When a (0001) slab of trigonal rubidium hexafluorozirconate (space group P-3m1) (top layer Rb, then 3 F) is calculated with r2SCAN, the surface energy σ is 0.21 J m⁻². We ran r2SCAN on the (001) surface of Ba2Ca2Ni3C5 (space group C2/m) (ending in Ba over C) and found that its surface energy σ is 0.57 J m⁻². Experimentally, Cu (Fm-3m) has a mean surface energy of 1.72 J/m² (polycrystal). When a (111) slab of copper (top layer Cu, then Cu) is calculated with r2SCAN, the surface energy σ is 1.59 J m⁻². When a (10-10) slab of trigonal Li2NbF6 (space group P-31m) (top layer LiF2, then NbF2) is calculated with r2SCAN, the surface energy σ is 0.34 J m⁻². When the (101) surface of TbPt2Si (space group Pnma) (ending in Tb over Tb and Pt2Si) is calculated with r2SCAN, the surface energy σ is 1.43 J m⁻². When a (11-20) slab of hexagonal BaYZn3GaO7 (space group P6_3mc) (top layer a half-occupied layer of Zn2O4, then BaYZnGaO3) is calculated with r2SCAN, the surface energy σ is 1.22 J m⁻². We ran r2SCAN on a (010) slab of triclinic Na2H4Te2O7 (space group P-1) (top layer H, then H, O, HO and H) and found that its surface energy σ is 0.30 J m⁻². When a (010) slab of orthorhombic manganese tetraboride (space group Pnnm) (top layer B, then B and Mn) is calculated with r2SCAN, the surface energy σ is 3.24 J m⁻². When a (010) slab of orthorhombic ordered MgTe0.75S0.25 (space group Pmn2_1) (top layer Mg, then Te) is calculated with r2SCAN+rVV10, the surface energy σ is 0.51 J m⁻². We ran r2SCAN on a (100) slab of tetragonal K3Zn2F7 (space group I4/mmm) (top layer K3Zn2F7, then K3Zn2F7) and found that its surface energy σ is 0.47 J m⁻². When a (10-1) slab of triclinic V2P4S13 (space group P-1) (top layer 7 S, then 2 S) is calculated with r2SCAN+rVV10, the surface energy σ is 0.10 J m⁻². When a (110) slab of orthorhombic cobalt diantimonide (top layer Sb, then Sb and 2 Co) is calculated with r2SCAN, the surface energy σ is 1.15 J m⁻². We ran r2SCAN on a (100) slab of tetragonal Dy2MgGe2 (space group P4/mbm) (top layer a half-occupied layer of Mg, then Ge) and found that its surface energy σ is 1.30 J m⁻². When the (110) surface of Cd4Te3S (space group Pmn21) (ending in CdS over CdTe) is calculated with r2SCAN+rVV10, the surface energy σ is 0.38 J m⁻². We ran r2SCAN on the (10-10) surface of ErSi2 (space group P6/mmm) (ending in Si over Er) and found that its surface energy σ is 0.78 J m⁻². We ran r2SCAN on a (100) slab of half-Heusler DyPtSb (top layer a half-occupied layer of Pt, then DySb) and found that its surface energy σ is 1.22 J m⁻².